Ti2Pt3Se10 in C2/m, sheet, 1 layer | r²SCAN+D3(BJ) | mean nearest-neighbor separation 2.512 Å | vertical distance between the top and bottom atoms 3.184 Å | lattice parameter along the a axis 3.645 Å | b-axis length 30.90 Å
InGa2P3 in P3m1, trigonal, neutral Ga vacancy (VGa) (site 1 of 4), simulation box of 36 atoms | r²SCANh (remark: doubtful: a hybrid seldom loses a moment, so this one has probably kept a false state from its start) | computed widest DOS gap near the Fermi level EF 1.110 eV | computed energy gap between occupied and unoccupied states 0.000 eV | net magnetic moment of the simulation cell (spin only) 0.000 μ_B | maximum site-projected spin moment 0.003 μ_B
Co5Pd in P4/mmm, tetragonal, (110)-oriented surface, 7.2-Å-thick slab | DFT-PBEsol | specific surface energy 2.5 J/m2
La13Zn2 in P-1, Au substituting for Zn, 1 in 4 | SG4 | density of electronic states g(E) within roughly 0.4 eV on either side of the Fermi level 1.451 states/eV per atom
ordered Ga0.875Al0.125P in R3m, rhombohedral | DFT-HSE06 | computed widest DOS gap near the Fermi level EF 2.252 eV | computed energy gap between occupied and unoccupied states 2.252 eV
ScSiSe3 in R-3, rhombohedral, 2D sheet, 4L | r²SCAN+D3(BJ) | electron effective mass m* 0.61 m₀
Nb2RhCo in P4/mmm, tetragonal, (110)-oriented surface, 7.9-Å-thick slab | DFT-r2SCAN | mean nearest-neighbor separation 2.590 Å | height difference between the highest and lowest nuclei in the film 5.951 Å | shortest interatomic distance 2.545 Å
FrHO in Cmc21, neutral O vacancy, 36-atom cell, from the pure elements | DFT-HSE06 (remark: doubtful: it includes the strain energy of another functional's geometry) | formation energy 3.7 eV